[r2SCAN+rVV10] non-crystalline SiO2 carrying 4.1 OH per nm² of surface, C atom (in C2H4O; bonded to H, O and C, and to O of the surface) of reacted MeCHO (inserted into a surface Si-O bond), 0.69 nm⁻² coverage (remark: one small patch, and a learned potential made the glass; the surface is metastable, as it has a lower form; other products may be lower): C-H bond distance = 1.10 Å, C-O bond distance = 1.43 Å, bonded C–C distance = 1.50 Å, C–O bond length to the surface = 1.41 Å, z − z(top heavy atom of the adsorbate-free surface) = -1.0 Å